First-principles data

one Cl atom replacing one O atom in amorphous In-Zn oxide (In:Zn atomic ratio 5:1) (relative to half a molecule each of Cl2 and O2, electron chemical potential at the CBM, O site originally bonded to In at 2.04, 2.11 and 2.15 Å) was studied in HSE06 (remark: a learned potential made the glass; not checked against measurements; one site in one model), where its formation energy (charge +1) equals 0.76 eV. Within r2SCAN+rVV10//rev-vdW-DF2, cyclo[CH(O)CHCHCHCH] adsorbed on Ir(111) (remark: the same calculation in rev-vdW-DF2 missed its lab check) is found to have a formation energy (against H2O(g), CH4(g) and H2(g)) of 4.98 eV. TiCpCl2 adsorbed on Si-terminated TiSi(210) (axes b < c < a) was studied in r2SCAN+rVV10//rev-vdW-DF2 (remark: the same calculation in rev-vdW-DF2 missed its lab check), where its formation energy (against Ti(s), CH4(g), HCl(g) and H2(g)) equals 0.46 eV. CCHCHCC* on Al/Ni-terminated NiAl(110) was studied in RPBE//rev-vdW-DF2 (remark: the same calculation in rev-vdW-DF2 missed its lab check), where its formation energy (against CH4(g) and H2(g)) equals 8.82 eV.